Calculations on a 4-atom Sn cluster on the β-Si3N4(10-10) surface terminated by 4.5 NH2 and 4.5 NH per nm² (before reaction with the surface) with HSE06+D3(BJ)//r²SCAN+rVV10 (remark: the same calculation in r2SCAN+rVV10 missed its lab check; may include a change of the surface itself; the flat form isn't level) yield an energy difference between heaped or upright and flat-lying structures (former minus latter) of -0.03 eV.